grain-boundary Bi in fcc Cu (Σ7 twist, (111) plane) (one solute atom per 1.16 nm²) was studied in GGA-PBEsol (remark: the same calculation in r2SCAN missed its lab check), where its segregation energy from a substitutional site in bulk Cu (negative if bound) (most stable site) equals -0.54 eV.